Relaxed structures from a DFT study of these cases:
- S on Si's site with added H near the interface of Si3N4 on Si(001)
- S on Si's site near the interface of Si3N4 on Si(001)

They can include metastable forms and reference structures, such as a clean host or a free molecule. Learned potentials proposed many of the starting structures, and made any amorphous part.

A periodic cell (H19N72SSi162, charge +3), relaxed in r2SCAN:
254
Lattice="11.5491 0 0 0 11.5491 0 0.5542 0.4135 28.1478" pbc="T T T"
N 6.875 3.533 0.029
Si 6.569 8.957 0.035
N 11.428 5.011 0.116
N 6.582 10.648 0.134
H 0.087 5.996 0.235
N 4.051 3.917 0.461
N 4.171 0.225 0.577
Si 9.734 0.437 0.795
Si 9.938 4.542 0.973
Si 9.728 8.462 0.951
Si 2.495 3.441 1.133
Si 5.652 3.795 1.21
Si 2.565 11.522 1.232
Si 2.828 7.725 1.323
Si 5.661 11.417 1.411
Si 5.226 7.836 1.544
Si 9.975 2.353 2.243
Si 2.144 5.66 2.342
Si 9.779 6.386 2.388
Si 5.897 5.806 2.507
Si 9.645 10.175 2.506
Si 6.01 1.918 2.587
Si 2.174 9.629 2.585
Si 2.283 1.806 2.721
Si 5.729 9.67 2.938
Si 8.05 2.154 3.744
Si 0.206 6.033 3.684
Si 0.222 2.137 3.796
Si 7.887 6.042 3.773
Si 0.112 9.879 3.768
Si 3.982 5.759 3.886
Si 7.83 9.849 3.968
Si 4.165 1.925 4.06
Si 3.847 9.74 4.224
Si 0.202 4.106 5.122
Si 7.948 4.077 5.132
Si 0.195 7.909 5.132
Si 0.183 0.217 5.209
Si 7.917 0.267 5.249
Si 4.063 3.921 5.314
Si 3.977 7.684 5.317
Si 7.877 7.875 5.255
Si 4.023 0.114 5.509
Si 9.855 4.054 6.523
Si 9.851 7.839 6.539
Si 9.834 0.172 6.617
Si 2.084 4.025 6.574
Si 6.04 4.025 6.568
Si 2.04 7.844 6.606
Si 5.948 7.829 6.6
Si 2.029 0.198 6.699
Si 6.031 0.177 6.695
Si 9.848 2.151 7.927
Si 9.851 5.944 7.946
Si 9.868 9.741 7.936
Si 2.061 2.148 7.997
Si 5.997 2.139 7.987
Si 2.078 5.929 7.964
Si 5.978 5.921 7.969
Si 5.995 9.742 7.975
Si 2.094 9.758 7.976
Si 7.939 2.149 9.306
Si 4.031 2.15 9.3
Si 4.021 5.95 9.299
Si 7.917 5.953 9.295
Si 7.941 9.676 9.286
Si 4.037 9.752 9.305
Si 11.717 2.156 9.369
Si 0.197 5.925 9.361
Si 0.205 9.741 9.373
Si 8.002 11.67 10.49
Si 0.227 0.187 10.644
Si 4.062 0.17 10.578
Si 4.016 4.058 10.693
Si 7.912 4.08 10.691
Si 4.024 7.834 10.712
Si 7.881 7.803 10.746
Si 0.221 4.052 10.784
Si 11.754 7.813 10.767
Si 6.079 11.67 11.76
Si 9.833 11.665 11.948
Si 2.17 0.19 11.986
Si 5.95 4.11 12.015
Si 9.814 4.084 12.085
Si 5.915 7.804 12.121
Si 9.807 7.779 12.11
Si 2.172 4.069 12.174
Si 2.142 7.809 12.154
Si 6.092 2.037 13.037
Si 9.779 2.063 13.234
Si 5.993 9.873 13.246
Si 2.067 9.843 13.339
Si 9.798 9.762 13.339
Si 2.071 2.07 13.421
Si 5.863 5.893 13.608
Si 9.796 5.92 13.596
Si 2.153 5.93 13.676
H 4.879 1.838 13.84
Si 7.856 2.024 14.505
Si 4.051 10.133 14.535
Si 11.639 2.022 14.598
Si 7.861 9.746 14.664
Si 11.693 9.786 14.719
Si 7.804 5.861 14.931
Si 11.74 5.926 15.005
Si 4.019 6.018 15.238
S 3.296 2.294 15.272
Si 7.843 11.733 15.894
Si 4.093 8.339 15.967
Si 11.588 11.731 16.025
Si 3.893 0.36 16.131
Si 7.813 3.748 16.057
Si 11.678 3.793 16.099
Si 7.752 7.889 16.142
Si 11.801 7.987 16.245
H 9.581 9.81 17.137
Si 9.641 0.685 17.307
Si 9.75 3.158 17.291
Si 9.71 8.323 17.32
Si 6.009 11.782 17.343
Si 3.938 4.299 17.422
Si 5.88 8.595 17.441
Si 2.31 8.71 17.392
Si 1.928 11.785 17.429
Si 6.164 3.248 17.684
Si 1.738 3.313 17.763
N 6.014 10.21 18.127
N 2.049 10.249 18.276
N 1.57 1.642 18.495
N 6.293 1.578 18.45
N 2.732 7.437 18.521
N 5.612 7.445 18.72
N 9.776 4.003 18.88
N 1.253 4.55 18.949
H 11.547 7.189 18.888
H 6.684 10.194 18.907
N 6.673 4.362 18.962
H 6.417 6.879 18.969
N 3.994 5.068 19.25
Si 4.147 6.884 19.374
Si 9.884 11.163 19.431
Si 1.314 7.341 19.53
N 11.089 9.899 19.464
Si 9.781 8.722 19.629
Si 8.226 4.079 19.701
Si 11.278 4.253 19.782
Si 1.199 10.155 19.815
Si 0.746 1.37 20.075
N 8.704 10.082 20.138
N 10.633 0.881 20.246
Si 6.425 1.68 20.219
Si 5.388 4.283 20.172
Si 2.385 4.891 20.258
H 10.013 1.658 20.448
N 1.609 8.731 20.543
N 7.818 2.626 20.63
N 5.097 2.699 20.678
N 0.493 2.937 20.672
N 1.715 6.339 20.807
N 1.559 11.537 20.825
H 4.007 10.289 20.854
N 9.269 7.761 20.995
H 6.117 8.671 21.037
N 8.379 5.053 21.117
N 4.118 7.132 21.133
N 10.932 5.073 21.289
N 5.987 0.555 21.493
Si 2.553 7.729 21.52
N 5.749 5.129 21.609
H 6.509 5.797 21.555
Si 8.33 9.215 21.621
Si 9.583 6.159 21.703
N 3.1 4.376 21.757
N 6.603 9.204 21.757
N 3.979 10.395 21.871
Si 8.299 3.586 22.016
Si 4.882 1.786 22.146
Si 11.241 3.495 22.065
Si 4.268 5.705 22.203
Si 2.645 11.471 22.229
N 3.168 1.576 22.344
Si 5.69 10.568 22.296
N 9.782 2.773 22.395
H 11.594 8.78 22.502
Si 2.505 3.105 22.815
H 11.033 11.568 22.803
N 11.311 7.971 23.044
N 2.425 8.071 23.109
N 0.826 3.05 23.223
N 8.963 9.537 23.242
N 9.295 6.42 23.432
N 7.988 3.807 23.725
N 5.446 2.028 23.8
Si 9.825 8.084 23.836
N 2.105 10.834 23.806
N 10.9 11.522 23.813
N 8.227 0.939 23.857
Si 9.104 2.41 23.918
N 4.225 5.944 23.902
Si 1.11 7.425 23.927
N 6.051 10.824 24.002
N 1.366 5.781 24.076
H 4.449 7.923 24.242
Si 9.237 11.079 24.177
N 3.1 3.532 24.344
Si 2.677 9.243 24.315
Si 6.594 0.879 24.437
H 0.6 5.265 24.498
Si 8.393 5.331 24.486
Si 2.831 5.198 24.739
N 4.309 8.822 24.693
Si 11.987 2.738 24.845
Si 0.807 11.534 24.773
N 7.045 6.307 24.888
Si 5.5 5.642 25.013
N 10.279 2.508 25.085
Si 4.476 2.794 25.052
N 1.416 8.424 25.321
Si 5.564 9.77 25.288
N 1.303 1.482 25.532
N 10.109 8.394 25.559
N 5.247 4.136 25.779
N 11.951 4.08 25.91
N 8.826 10.839 25.859
N 9.122 4.896 26.017
N 11.906 10.706 26.149
N 6.591 1.009 26.186
N 3.937 1.731 26.306
Si 10.309 3.73 26.252
N 6.992 8.843 26.289
Si 11.676 9.027 26.256
Si 6.77 7.077 26.446
Si 8.831 9.226 26.352
N 2.822 5.323 26.48
N 4.767 10.576 26.535
N 5.194 6.515 26.571
Si 2.319 1.71 26.931
Si 5.05 0.637 26.993
H 4.036 10.045 26.989
Si 8.02 11.94 27.023
Si 4.453 5.051 27.062
Si 1.429 4.566 27.159
H 10.241 3.279 27.648
Si 8.587 5.094 27.679
N 7.788 6.588 27.7
Si 12.021 11.057 27.823
N 9.058 1.321 27.912
N 2.068 3.17 27.939
H 2.996 8.319 28.042
N 11.623 9.232 28.029
N 2.05 11.881 28.001
H 7.756 2.977 28.101
H 8.387 7.318 28.077
N 8.854 9.005 28.066

A periodic cell (H19N72SSi162, charge +3), relaxed in r2SCAN:
254
Lattice="11.5491 0 0 0 11.5491 0 0.5542 0.4135 28.1478" pbc="T T T"
N 6.867 3.532 0.021
Si 6.573 8.959 0.047
N 11.413 5.036 0.088
N 6.566 10.647 0.121
H 0.1 6.009 0.248
N 4.046 3.941 0.457
N 4.165 0.229 0.57
Si 9.724 0.465 0.791
Si 9.934 4.561 0.974
Si 9.729 8.473 0.969
Si 2.489 3.466 1.139
Si 5.648 3.8 1.206
Si 2.557 11.524 1.234
Si 2.819 7.727 1.313
Si 5.652 11.42 1.41
Si 5.215 7.836 1.537
Si 9.976 2.373 2.211
Si 2.128 5.665 2.327
Si 9.774 6.394 2.367
Si 5.888 5.81 2.497
Si 9.634 10.212 2.478
Si 5.998 1.92 2.571
Si 2.164 9.635 2.565
Si 2.272 1.808 2.699
Si 5.718 9.678 2.925
Si 8.044 2.161 3.714
Si 0.188 6.052 3.684
Si 0.205 2.145 3.78
Si 7.877 6.049 3.755
Si 0.098 9.88 3.757
Si 3.967 5.769 3.87
Si 7.829 9.845 3.944
Si 4.151 1.928 4.046
Si 3.838 9.73 4.21
Si 0.182 4.109 5.094
Si 7.93 4.08 5.099
Si 0.164 7.917 5.125
Si 0.163 0.219 5.183
Si 7.896 0.269 5.214
Si 7.854 7.879 5.228
Si 4.046 3.925 5.284
Si 3.948 7.692 5.301
Si 4.003 0.118 5.482
Si 2.061 4.03 6.541
Si 6.02 4.031 6.538
Si 9.827 4.059 6.499
Si 9.809 7.841 6.54
Si 9.808 0.173 6.592
Si 2.016 7.839 6.591
Si 5.93 7.83 6.577
Si 2.009 0.196 6.674
Si 6.013 0.18 6.668
Si 9.808 2.155 7.898
Si 2.049 5.926 7.938
Si 5.964 5.926 7.939
Si 9.808 5.932 7.938
Si 5.971 9.744 7.949
Si 9.803 9.75 7.93
Si 5.976 2.147 7.953
Si 2.031 2.153 7.96
Si 2.059 9.756 7.95
Si 4.003 2.155 9.257
Si 7.902 2.151 9.294
Si 11.684 2.153 9.328
Si 7.871 5.941 9.305
Si 11.718 5.926 9.329
Si 4.003 5.963 9.258
Si 4.014 9.748 9.269
Si 7.882 9.707 9.314
Si 11.711 9.716 9.329
Si 4.011 0.172 10.527
Si 7.92 0.167 10.543
Si 11.681 0.164 10.573
Si 3.99 4.07 10.64
Si 11.707 4.049 10.741
Si 7.874 4.054 10.715
Si 4.006 7.837 10.688
Si 7.861 7.803 10.741
Si 11.722 7.801 10.746
Si 5.957 11.683 11.822
Si 2.09 11.674 11.868
Si 9.793 11.661 11.95
Si 5.871 4.136 12.037
Si 2.137 4.132 12.091
Si 9.79 4.087 12.091
Si 2.122 7.814 12.12
Si 5.895 7.809 12.099
Si 9.788 7.773 12.099
Si 1.96 2.063 13.147
Si 6.067 2.076 13.093
Si 9.805 2.062 13.227
Si 2.047 9.843 13.32
Si 9.788 9.752 13.332
Si 5.988 9.855 13.267
Si 5.858 5.922 13.62
Si 9.791 5.923 13.599
Si 2.138 5.943 13.66
S 4.046 1.929 14.506
Si 7.869 2.024 14.544
Si 4.037 10.068 14.522
Si 11.708 2.025 14.612
Si 7.868 9.731 14.666
Si 11.686 9.776 14.702
Si 7.806 5.862 14.932
Si 11.741 5.942 15
H 4.063 3.16 15.097
Si 4.01 6.023 15.218
Si 7.876 11.71 15.905
Si 4.109 8.317 15.986
Si 11.595 11.717 16.009
Si 7.834 3.762 16.075
Si 11.716 3.809 16.095
Si 3.998 0.276 16.162
Si 7.773 7.882 16.155
Si 11.814 7.997 16.249
H 9.6 9.817 17.126
Si 9.671 0.693 17.311
Si 9.779 3.158 17.292
Si 9.73 8.333 17.326
Si 1.906 0.283 17.403
Si 5.913 8.576 17.449
Si 2.324 8.717 17.381
Si 6.097 11.748 17.387
Si 3.97 4.302 17.481
Si 6.2 3.225 17.708
Si 1.738 3.316 17.791
N 6.063 10.181 18.161
N 2.104 10.294 18.235
N 6.335 1.561 18.469
N 1.569 1.654 18.496
N 2.751 7.439 18.506
N 5.628 7.417 18.711
N 9.795 4.008 18.872
N 1.268 4.567 18.942
H 11.568 7.203 18.878
H 6.731 10.148 18.943
N 6.691 4.359 18.966
H 6.433 6.86 18.981
N 4.005 5.059 19.242
Si 4.159 6.887 19.374
N 11.13 9.915 19.435
Si 9.918 11.173 19.439
Si 1.335 7.354 19.52
Si 9.815 8.734 19.632
Si 8.248 4.082 19.709
Si 11.289 4.264 19.784
Si 1.242 10.181 19.794
Si 0.761 1.379 20.095
N 8.743 10.093 20.138
Si 6.452 1.677 20.245
Si 5.409 4.278 20.186
N 10.652 0.891 20.259
Si 2.385 4.898 20.276
H 10.031 1.649 20.525
N 1.653 8.751 20.508
N 7.84 2.633 20.634
N 5.117 2.696 20.68
N 0.516 2.955 20.666
N 1.725 6.356 20.801
H 4.04 10.331 20.844
N 1.592 11.551 20.814
N 9.292 7.769 20.984
H 6.138 8.679 21.028
N 8.4 5.062 21.114
N 4.129 7.134 21.123
N 10.95 5.084 21.282
N 6.007 0.556 21.502
Si 2.57 7.75 21.518
N 5.763 5.143 21.603
H 6.531 5.802 21.559
Si 8.355 9.223 21.627
Si 9.603 6.173 21.71
N 6.627 9.215 21.741
N 3.118 4.382 21.751
N 4.001 10.402 21.863
Si 8.322 3.597 22.024
Si 11.261 3.508 22.07
Si 4.901 1.787 22.161
Si 4.282 5.713 22.208
Si 2.668 11.475 22.241
N 3.185 1.583 22.338
Si 5.71 10.567 22.309
N 9.803 2.78 22.388
H 11.603 8.83 22.561
Si 2.525 3.109 22.822
H 11.041 11.567 22.801
N 11.32 7.981 23.039
N 2.431 8.09 23.101
N 0.847 3.053 23.214
N 8.981 9.543 23.238
N 9.311 6.426 23.432
N 8.006 3.812 23.72
N 5.46 2.034 23.803
Si 9.838 8.091 23.849
N 2.117 10.841 23.802
N 10.911 11.525 23.811
N 8.239 0.946 23.851
Si 9.122 2.412 23.92
N 4.239 5.956 23.896
Si 1.12 7.435 23.927
N 6.068 10.824 24.003
N 1.382 5.79 24.058
H 4.459 7.923 24.238
Si 9.248 11.087 24.188
N 3.12 3.545 24.339
Si 2.689 9.251 24.324
Si 6.607 0.882 24.447
H 0.624 5.279 24.509
Si 8.408 5.334 24.497
Si 2.842 5.21 24.741
N 4.324 8.829 24.677
Si 12.004 2.751 24.843
Si 0.818 11.547 24.777
N 7.059 6.312 24.881
Si 5.514 5.652 25.016
N 10.3 2.517 25.076
Si 4.488 2.802 25.064
N 1.423 8.435 25.317
Si 5.577 9.77 25.296
N 1.32 1.494 25.522
N 10.117 8.406 25.561
N 5.254 4.149 25.778
N 11.967 4.102 25.887
N 8.826 10.845 25.858
N 9.132 4.89 26.017
N 11.914 10.716 26.146
N 6.589 1.015 26.184
N 3.94 1.742 26.306
Si 10.329 3.734 26.256
N 6.996 8.848 26.28
Si 11.685 9.04 26.268
Si 6.782 7.085 26.446
Si 8.835 9.233 26.361
N 2.828 5.343 26.473
N 4.752 10.587 26.513
N 5.202 6.529 26.558
Si 2.323 1.725 26.939
Si 8.015 0.399 27.034
Si 5.047 0.64 26.997
H 4.052 10.043 27
Si 4.456 5.07 27.065
Si 1.429 4.586 27.155
H 10.304 3.264 27.638
Si 8.592 5.087 27.686
N 7.801 6.588 27.689
Si 12.014 11.082 27.826
N 9.047 1.343 27.896
N 2.067 3.191 27.931
H 2.996 8.325 28.029
N 11.62 9.252 28.031
N 2.05 11.893 27.991
H 7.765 2.979 28.116
H 8.393 7.316 28.078
N 8.854 9.007 28.067

A periodic cell (H19N72SSi162, charge +3), relaxed in r2SCAN:
254
Lattice="11.5491 0 0 0 11.5491 0 0.5542 0.4135 28.1478" pbc="T T T"
N 6.859 3.52 0.022
Si 6.566 8.945 0.049
N 11.403 5.023 0.091
N 6.559 10.633 0.122
H 0.096 5.993 0.256
N 4.039 3.928 0.461
N 4.159 0.216 0.571
Si 9.718 0.452 0.792
Si 9.925 4.549 0.977
Si 9.722 8.459 0.971
Si 2.482 3.451 1.143
Si 5.642 3.787 1.209
Si 2.552 11.509 1.235
Si 2.816 7.711 1.316
Si 5.647 11.407 1.411
Si 5.211 7.822 1.542
Si 9.972 2.359 2.211
Si 2.126 5.65 2.332
Si 9.771 6.381 2.371
Si 5.888 5.796 2.501
Si 9.633 10.198 2.48
Si 5.997 1.906 2.572
Si 2.164 9.621 2.567
Si 2.271 1.793 2.701
Si 5.719 9.665 2.927
Si 8.043 2.146 3.716
Si 0.186 6.039 3.687
Si 0.203 2.132 3.779
Si 7.877 6.035 3.761
Si 0.099 9.865 3.756
Si 3.967 5.755 3.874
Si 7.83 9.831 3.948
Si 4.15 1.913 4.047
Si 3.839 9.715 4.212
Si 0.185 4.093 5.094
Si 7.935 4.063 5.103
Si 0.168 7.905 5.128
Si 0.169 0.204 5.179
Si 7.9 0.254 5.218
Si 7.86 7.866 5.233
Si 4.049 3.911 5.287
Si 3.95 7.678 5.305
Si 4.007 0.103 5.482
Si 2.064 4.013 6.543
Si 6.024 4.013 6.54
Si 9.834 4.04 6.501
Si 9.816 7.829 6.547
Si 9.819 0.156 6.59
Si 2.019 7.825 6.594
Si 5.934 7.816 6.58
Si 2.013 0.182 6.672
Si 6.016 0.165 6.67
Si 9.828 2.134 7.897
Si 2.051 5.911 7.938
Si 5.972 5.91 7.937
Si 9.825 5.916 7.936
Si 9.82 9.74 7.938
Si 2.038 2.136 7.962
Si 5.98 2.131 7.957
Si 2.063 9.744 7.951
Si 5.976 9.73 7.952
Si 4.006 2.132 9.264
Si 7.919 2.116 9.281
Si 11.699 2.134 9.338
Si 4.009 5.94 9.251
Si 7.885 5.917 9.296
Si 11.729 5.901 9.341
Si 4.016 9.74 9.269
Si 7.891 9.715 9.312
Si 11.727 9.713 9.345
Si 4.012 11.701 10.542
Si 7.911 0.16 10.571
Si 11.704 0.156 10.6
Si 3.987 4.056 10.639
Si 7.918 4.022 10.686
Si 3.998 7.817 10.671
Si 7.904 7.792 10.71
Si 11.742 7.784 10.749
Si 11.741 4.029 10.757
Si 2.107 11.682 11.904
Si 5.946 11.696 11.853
Si 5.906 4.018 11.979
Si 5.915 7.854 12.036
Si 9.8 11.654 11.954
Si 2.158 4.064 12.126
Si 9.813 4.057 12.09
Si 2.135 7.794 12.137
Si 9.808 7.771 12.101
Si 5.917 2.038 13.223
Si 9.814 2.045 13.246
Si 2.13 2.026 13.276
Si 9.794 9.747 13.34
Si 2.051 9.826 13.319
Si 5.989 9.852 13.273
Si 6.167 5.901 13.353
Si 9.831 5.91 13.583
Si 2.122 5.904 13.664
Si 7.845 2.005 14.531
Si 4.032 10.045 14.522
Si 11.745 2.008 14.607
S 4.041 2.109 14.632
H 5.045 5.631 14.625
Si 7.869 9.731 14.667
Si 11.691 9.773 14.708
Si 7.876 5.849 14.951
Si 11.743 5.925 15.022
Si 3.74 5.989 15.496
Si 7.864 11.708 15.916
Si 4.091 8.32 16.01
Si 11.601 11.714 16.021
Si 3.992 0.318 16.073
Si 7.823 3.732 16.07
Si 11.706 3.783 16.1
Si 7.759 7.884 16.152
Si 11.806 7.995 16.256
H 9.583 9.803 17.127
Si 9.665 0.677 17.311
Si 9.767 3.142 17.297
Si 9.719 8.319 17.33
Si 1.927 0.278 17.397
Si 2.311 8.723 17.4
Si 6.051 11.75 17.361
Si 3.926 4.269 17.506
Si 5.896 8.569 17.462
Si 6.177 3.23 17.703
Si 1.716 3.301 17.805
N 6.036 10.182 18.149
N 2.105 10.293 18.247
N 1.566 1.642 18.503
N 6.298 1.564 18.454
N 2.734 7.425 18.51
N 5.613 7.41 18.723
N 9.778 3.999 18.873
H 11.55 7.192 18.885
H 6.721 10.163 18.917
N 6.671 4.355 18.967
N 1.249 4.56 18.95
H 6.421 6.868 19.012
N 3.982 5.048 19.253
Si 4.143 6.875 19.384
N 11.121 9.901 19.434
Si 9.908 11.161 19.437
Si 1.318 7.343 19.527
Si 9.806 8.722 19.636
Si 8.229 4.073 19.708
Si 11.271 4.253 19.789
Si 1.232 10.174 19.797
Si 0.75 1.366 20.097
N 8.734 10.08 20.138
Si 6.429 1.67 20.235
Si 5.391 4.271 20.192
N 10.642 0.876 20.261
Si 2.366 4.889 20.287
H 10.02 1.634 20.526
N 1.642 8.742 20.509
N 7.821 2.621 20.628
N 5.098 2.688 20.681
N 0.5 2.942 20.669
N 1.708 6.349 20.809
H 4.026 10.326 20.845
N 1.579 11.54 20.821
N 9.279 7.756 20.986
H 6.131 8.68 21.017
N 8.384 5.049 21.116
N 4.114 7.123 21.13
N 10.934 5.071 21.288
N 5.991 0.546 21.496
Si 2.556 7.741 21.523
N 5.747 5.132 21.609
H 6.516 5.79 21.567
Si 8.344 9.212 21.628
Si 9.587 6.16 21.712
N 6.616 9.206 21.741
N 3.101 4.372 21.76
N 3.988 10.391 21.865
Si 8.306 3.581 22.022
Si 11.246 3.493 22.073
Si 4.888 1.776 22.162
Si 4.266 5.702 22.215
Si 2.656 11.464 22.245
N 3.173 1.572 22.343
Si 5.698 10.557 22.307
N 9.788 2.763 22.386
H 11.591 8.815 22.56
Si 2.512 3.097 22.828
H 11.032 11.556 22.803
N 11.309 7.967 23.041
N 2.418 8.079 23.105
N 0.833 3.04 23.217
N 8.97 9.53 23.239
N 9.297 6.414 23.434
N 7.995 3.799 23.719
N 5.449 2.022 23.804
N 2.107 10.83 23.807
N 10.901 11.512 23.813
N 8.228 0.932 23.852
Si 9.11 2.399 23.92
N 4.225 5.944 23.903
Si 1.109 7.423 23.931
Si 9.827 8.077 23.851
N 6.057 10.813 24.002
N 1.37 5.778 24.064
H 4.449 7.912 24.238
Si 9.238 11.074 24.189
N 3.107 3.532 24.345
Si 2.679 9.239 24.328
Si 6.596 0.87 24.448
H 0.611 5.267 24.513
Si 8.395 5.32 24.498
Si 2.83 5.197 24.747
N 4.315 8.817 24.678
Si 11.993 2.737 24.846
Si 0.807 11.534 24.78
N 7.047 6.299 24.882
Si 5.501 5.639 25.02
N 10.288 2.506 25.075
Si 4.477 2.789 25.066
N 1.414 8.422 25.321
Si 5.568 9.758 25.296
N 1.309 1.48 25.526
N 10.108 8.392 25.563
N 5.243 4.136 25.782
N 11.957 4.087 25.891
N 8.817 10.831 25.859
N 9.121 4.878 26.018
N 11.903 10.703 26.149
N 6.581 1.002 26.185
N 3.931 1.728 26.307
Si 10.318 3.721 26.256
N 6.988 8.835 26.281
Si 11.675 9.027 26.271
Si 6.771 7.073 26.448
Si 8.826 9.22 26.362
N 2.818 5.33 26.479
N 4.745 10.574 26.515
N 5.192 6.516 26.562
Si 2.314 1.711 26.942
Si 5.04 0.627 26.999
H 4.046 10.029 27.003
Si 8.007 11.934 27.034
Si 4.446 5.057 27.07
Si 1.419 4.571 27.16
H 10.289 3.249 27.638
Si 8.583 5.075 27.688
N 7.791 6.576 27.691
Si 12.006 11.068 27.829
N 9.041 1.329 27.896
N 2.06 3.176 27.935
H 2.99 8.309 28.033
N 11.613 9.237 28.033
N 2.043 11.877 27.993
H 7.757 2.966 28.116
H 8.384 7.304 28.079
N 8.847 8.993 28.069
